Calculated properties

crystal; system; functional; remark; quadrupole coupling C_Q of ⁷¹Ga [MHz]
amorphous phase of InGaZnO₄ (3 K/ps quench); "Ga atom (bonded to 5 O; 2.53 Å from the defect) at interstitial H (charge +1; as a hydroxyl; nearest metals Ga at 2.5 Å, Ga at 2.5 Å, In at 2.7 Å, In at 2.7 Å and In at 3.0 Å)"; HSE06 on r2SCAN geometries; "such values missed their lab check; a learned potential made the glass"; -11.0